{"compound": "Rb₂ReI₆", "space_group": "Fm3̄m", "system": "(111) facet, 6.5 Å film", "method": "r2SCAN+SOC", "remark": "not the ground state", "maximum local spin moment [μB]": 2.445, "maximum magnitude of the site-projected orbital moment [μB]": 0.093}
{"compound": "Sc₂BiSbTe₆", "system": "P_Te (site 1 of 6) in a sheet, 1 in 12", "method": "PBEsol", "maximum local spin moment [μB]": 0.175}
{"compound": "RbK₂OsO₄", "space_group": "I4̄m2", "method": "r2SCAN", "maximum local spin moment [μB]": 0.472}
{"compound": "La₂GdAl₃F₁₈", "space_group": "Immm", "method": "HSE06", "maximum local spin moment [μB]": 6.840}
{"compound": "Fe2P2O7", "space_group": "C2/m", "method": "optB88-vdW", "maximum local spin moment [μB]": 3.642}
{"compound": "GdZnPO", "space_group": "R3̄m", "system": "(112̄0) facet, 5.8 Å film", "method": "PBEsol", "maximum local spin moment [μB]": 6.832}
{"compound": "VMo₂NbSe₈", "space_group": "P6̄m2", "method": "rVV10", "maximum local spin moment [μB]": 0.936}
{"compound": "NdZnAsO", "space_group": "P4/nmm", "method": "PBEsol+U", "maximum local spin moment [μB]": 2.852}
{"compound": "Na2AuCoO4", "space_group": "Amm2", "system": "(010) surface, 7.2 Å film", "method": "HSE06", "remark": "not the ground state", "maximum local spin moment [μB]": 1.746}
{"compound": "NaNpCO₅", "space_group": "Pmn2₁", "method": "HLE16", "maximum local spin moment [μB]": 2.542}
{"compound": "CsVSe₂", "space_group": "C2/c", "system": "(001) facet, 10.6 Å film", "method": "PBEsol", "maximum local spin moment [μB]": 1.752}
{"compound": "K2IrF6", "space_group": "P-3m1", "method": "r2SCAN", "maximum local spin moment [μB]": 0.603}
{"compound": "Ta2VO6", "space_group": "C2/m", "method": "PBEsol", "maximum local spin moment [μB]": 2.038}
{"compound": "Na₂ScCrO₄", "space_group": "P2/m", "method": "PBEsol", "maximum local spin moment [μB]": 2.525}
{"compound": "KH₃Cu₂S₂O₁₀", "space_group": "C2/m", "method": "AM05", "maximum local spin moment [μB]": 0.599}
{"compound": "Rb₂MgMnF₆", "space_group": "Fm3̄m", "method": "r2SCAN+rVV10", "maximum local spin moment [μB]": 4.434}
{"compound": "H₂CuSe₂O₆", "space_group": "P2₁/c", "system": "Al_Cu, 1 in 4", "method": "r2SCAN", "remark": "not the ground state", "maximum local spin moment [μB]": 0.530}
{"compound": "PuOI", "space_group": "P4/nmm", "system": "free-standing 2D crystal, 1 layer", "method": "rev-vdW-DF2+SOC", "maximum local spin moment [μB]": 4.610, "maximum magnitude of the site-projected orbital moment [μB]": 3.010}
{"compound": "zincblende SiGe", "system": "Li_Si, 1 in 27", "method": "HSE12s", "maximum local spin moment [μB]": 0.255}
{"compound": "TiMnO₄", "space_group": "P2₁/c", "method": "r2SCAN", "maximum local spin moment [μB]": 2.555}
{"compound": "CsSmS₂", "space_group": "R3̄m", "system": "(112̄0) facet, 4.2 Å film", "method": "HSE12s", "maximum local spin moment [μB]": 4.947}
{"compound": "dicobalt diphosphate", "space_group": "P2₁/c", "system": "(010) facet, 4.8 Å film", "method": "HSE06", "remark": "not the ground state", "maximum local spin moment [μB]": 2.682}
{"compound": "akimotoite (magnesium metasilicate)", "space_group": "R3̄", "system": "Re_Mg, 1 in 14", "method": "r2SCAN", "remark": "doubtful: differences from other cells or methods may come from unequal k-meshes, smearings or other settings", "maximum local spin moment [μB]": 0.596}
{"compound": "K₂MnI₂Cl₄", "space_group": "I4/mmm", "method": "r2SCAN", "maximum local spin moment [μB]": 3.162}
{"compound": "Cs2MnCl6", "space_group": "Fm-3m", "system": "(110) surface, 14.3 Å film", "method": "PBEsol", "maximum local spin moment [μB]": 2.782}
{"compound": "LaMnSbO₆", "space_group": "P312", "system": "(112̄0) facet, 10.2 Å film", "method": "r2SCAN", "maximum local spin moment [μB]": 2.632}
{"compound": "Nb₄CrN₅", "space_group": "I4/m", "system": "(100) facet, 3.4 Å film", "method": "PBEsol", "remark": "doubtful: the result may have an error that comes from the set-up or the analysis", "maximum local spin moment [μB]": 2.527}
{"compound": "YFeF₆", "space_group": "C2/m", "system": "free-standing 2D crystal, 1 layer", "method": "HSE06", "maximum local spin moment [μB]": 4.273}
{"compound": "gadolinium(III) oxide", "system": "slab model of the (0001) surface, about 12 Å thick, with S for the outermost O", "method": "LDA (VWN)", "maximum local spin moment [μB]": 6.875}
{"compound": "NiGaF6", "space_group": "R-3", "method": "HSE06", "maximum local spin moment [μB]": 0.927}
{"compound": "BaY₂NiO₅", "space_group": "Immm", "system": "(100) facet, 7.5 Å film", "method": "HISS", "remark": "not the ground state", "maximum local spin moment [μB]": 1.731}
{"compound": "chromium diselenide", "space_group": "P3̄m1", "method": "HSE06", "maximum local spin moment [μB]": 3.028}